HSE predicts that a (11-20) slab of Y4SnC2Bi in P-6m2, hexagonal (5.4-Å-thick slab) has a work function Φ of 2.67 eV.
r²SCAN gives a (100) slab of InZn2Au2 in P4/mbm, tetragonal (7.8-Å-thick slab) a work function Φ of 4.44 eV.
WC gives a (100) slab of AuV5 in Cmmm, orthorhombic (6.5-Å-thick slab) a work function Φ of 4.51 eV.
r²SCAN predicts that the (010) surface of TiV2C2 in Immm (6.0 Å film) has a work function Φ of 4.03 eV.
vdW-DF-cx predicts that a film, in (11-20) orientation, of CuAuBa2 (approximately 9 Å thick, with Pt on the outermost Au sites) has a work function Φ of 1.77 eV.
HSE gives a (010) slab of AlNi2Pt3 in Cmmm, orthorhombic (5.8-Å-thick slab) (remark: doubtful) a work function Φ of 4.83 eV.
HSE predicts that a (110) slab of Ru3Ti5 in P4/mmm, tetragonal (10.8-Å-thick slab) has a work function Φ of 4.42 eV.
HSE gives a (110) slab of AlZnTi3 in Cmcm, orthorhombic (7.6-Å-thick slab) a work function Φ of 3.60 eV.
HSE gives a (110) slab of InCuY4 in P21/m, monoclinic (8.3-Å-thick slab) (remark: doubtful: the cells may differ in a second way, such as a distortion that only some of them made, so their differences needn't come from the stated change) a work function Φ of 3.28 eV.
MS1 gives a (001) slab of GaPd8Ge2 in Immm, orthorhombic (5.8-Å-thick slab) a work function Φ of 4.90 eV.
r²SCAN+SOC gives a (100) slab of PtVB in Cmcm, orthorhombic (9.3-Å-thick slab) a work function Φ of 4.80 eV.
r²SCAN+rVV10 gives the (11-20) surface of CoNi3Cu2 in P3m1 (6.2 Å film) a work function Φ of 4.48 eV.
mBEEF predicts that a (100) film of Ca4Sb2N (about 10 Å thick (on the ordered crystal's own axes), with Ba for the outermost Ca) has a work function Φ of 3.83 eV.
DFT-LDA predicts that a (11-20) slab of Hf6CN2 in P-31m, trigonal (11.1-Å-thick slab) has a work function Φ of 3.45 eV.
GGA-PBEsol predicts that a (100) slab of SnPtRuSc in I-4m2, tetragonal (8.6-Å-thick slab) has a work function Φ of 4.05 eV.
vdW-DF2 gives a (100) slab of Cr7V in I4/mmm, tetragonal (10.0-Å-thick slab) a work function Φ of 4.97 eV.
HSE gives the (100) surface of Ti3Ag in P4/nmm (5.7 Å film) (remark: doubtful: the cells may differ in a second way, such as a distortion that only some of them made, so their differences needn't come from the stated change) a work function Φ of 3.67 eV.
GGA-PBEsol predicts that a film, in (001) orientation, of NbScGe (slab thickness of about 7 Å, indexed in the ordered cell, Sc atoms nearest the surface replaced with Sb) has a work function Φ of 3.93 eV.
vdW-DF2 predicts that a (100) slab of PdRh2La2 in Immm, orthorhombic (6.9-Å-thick slab) has a work function Φ of 3.61 eV.
optPBE-vdW predicts that a (100) slab of CuCeOTe in P4/nmm, tetragonal (12.1-Å-thick slab) has a work function Φ of 2.80 eV.
optPBE-vdW gives a (100) slab of Cu8Se in I4/mmm, tetragonal (7.8-Å-thick slab) (remark: doubtful: the cells may differ in a second way, such as a distortion that only some of them made, so their differences needn't come from the stated change) a work function Φ of 5.00 eV.
BEEF-vdW gives a (100) slab of GaCuPd in I4mm, tetragonal (6.2-Å-thick slab) a work function Φ of 4.58 eV.
SG4 predicts that the (10-10) surface of Nb2V3Al in P63/mmc (8.4 Å film) has a work function Φ of 3.92 eV.
HSE12 predicts that a (001) film of ZrTiSn (about 8 Å thick (on the ordered crystal's own axes), with Ga for the outermost Sn) (remark: doubtful: this k-mesh is coarse for a metal) has a work function Φ of 3.47 eV.